| crystal | system | method | remark | energy relative to 0.75 rock-salt SrO + 0.25 rock-salt BaO [meV per formula unit] |
|---|---|---|---|---|
| a (110) superlattice of rock-salt SrO and BaO | 3 and 1 cation planes in turn, stress-free | LDA | not checked against measurements | 50.5 |